Simulation summary

According to r2SCAN+D3(BJ), a two-dimensional (2D) nanosheet of Mg2Ga2S2Se3 (P-3m1) (1-layer) has an energy of formation of -1.15 eV/atom.
At the PET-MAD-S 1.6 (machine-learned potential) level, a sheet of Pt3S2Te4 shows an energy of formation of -0.39 eV/atom.